Simulation summary

## Fe₄Zn₃, (001)-cut slab, thickness ≈ 10 Å, indexed as {100} in the underlying cubic cell
SCAN+rVV10 results
D(E) averaged from about 0.2 eV below to about 0.2 eV above EF: 0.619 states/eV per atom
spin polarisation in the vicinity of the Fermi level: -35.87 %
largest atomic spin magnetic moment: 2.541 μ_B

## V (Im3̄m, #229)
LDA results
D(E) averaged from about 0.2 eV below to about 0.2 eV above EF: 1.762 states/eV per atom
avg. Fermi velocity vF: 4.065 10⁵ m/s

## (110)-oriented CoNi₂Cu₂Al₅ surface (P4mm, #99), 6.1 Å thick film
GGA-PBEsol results
remark: doubtful
D(E) averaged from about 0.2 eV below to about 0.2 eV above EF: 0.500 states/eV per atom

## (010)-oriented SrCaGa₂ surface (Amm2, #38), 4.1 Å thick film
LDA results
remark: doubtful
D(E) averaged from about 0.2 eV below to about 0.2 eV above EF: 0.459 states/eV per atom